Crystal  Space group  System  Theory  Remark  Result
AlSb  F-43m, #216  Te-on-Sb substitution (Te<sub>Sb</sub>), charge +1  DFT-r2SCAN  -  direction-independent on-site spring constant k of tellurium 6.4 eV/Å²
GaN (0001) face bearing H<sub>2</sub>O on one in four first-layer Ga atoms and OH on all the others, once it has adsorbed 1.9 HCl/nm²  -  1.05 nm² cell  r²SCAN+rVV10  a rebuilt layer, which a real surface needn't reach; the polar slab has an unscreened field; the starting surface has a lower form  E<sub>vac</sub>(modified) − E<sub>vac</sub>(unmodified), each relative to the potential deep in the slab 0.59 eV
Ru (0001), bare  -  reaction Hf(NMe2)4 → Hf(NMe2)3* + NMe2* (Hf(NMe2)4 = tetrakis(dimethylamido)hafnium) at a full inhibitor layer of acetylacetone (enol) (bound by Hacac → C5H7O2* + ½ H2; 2.5 per nm²), less one molecule per cell,, 1.57 nm² cell  r²SCAN+rVV10  not checked against measurements; from a constrained structure, not a true saddle; the inhibitors move aside, over an unknown barrier  ΔE‡ relative to the separated reactants 0.55 eV; reaction barrier from the adsorbed state 1.61 eV; ΔE‡ shift of the TS level by the inhibitor (inhibited − uninhibited, best site on each) 3.75 eV
V_O defect in a TiN(111)–orthorhombic Hf<sub>0.5</sub>Zr<sub>0.5</sub>O<sub>2</sub>–TiN(111) capacitor with 5.6×10¹⁴ cm⁻² of excess oxygen  -  7.1 Å from the electrode's outer plane at interface 1, in the orthorhombic Hf0.5Zr0.5O2, at a site bonded to 2 Hf + 1 Zr, 6.3×10¹³ per cm²  LAK  one site in one model; the oxide holds a little charge at the Fermi level  defect charge state with E<sub>F</sub> aligned to the electrode Fermi level -1 e